## bare Mo(110), full inhibitor layer of benzenethiol (bound by PhSH → C6H5S* + ½ H2), 1.54 nm² cell, 2.0 molecules per nm²
r2SCAN+rVV10 results
average sulfur–molybdenum distance for the bonds that attach the adsorbate to the surface: 2.56 Å
average carbon–molybdenum distance for the bonds that attach the adsorbate to the surface: 2.45 Å
average total Bader charge of the largest chemisorbed fragment of a molecule: -1.63 e
dipole moment change per cell with respect to the uninhibited surface (positive end outward = positive): 0.86 e Å